Computed values

At the DFT-PBEsol level, orthorhombic LaTiNO2 (Pmma, No. 51) shows a formation energy of -2.81 eV/atom.
According to PET-OMat-S (machine-learned potential), orthorhombic In4AlP4As (Imm2, No. 44) has a formation energy of -0.29 eV/atom.
At the MACE-MPA-0 (machine-learned potential) level, rhombohedral lanthanum orthotellurate (R-3, No. 148) shows a formation energy of -2.62 eV/atom.
According to PET-OMAD-S (machine-learned potential), rhombohedral GaB12C2 (R-3m, No. 166) has a formation energy of -0.01 eV/atom.
According to DFT-PBEsol, tetragonal Cd6RuPtC2 (P4/mmm, No. 123) has a formation energy of 0.98 eV/atom.
According to DFT-PBEsol, tetragonal TiInN2 (P4/mmm, No. 123) has a formation energy of -0.55 eV/atom.
At the DFT-PBE level, rhombohedral ordered CdS0.8Se0.2 (R3m, No. 160) shows a formation energy of -0.63 eV/atom.
According to SevenNet-0 (machine-learned potential), Cs2AgScCl6 (Fm-3m) has a formation energy of -1.88 eV/atom.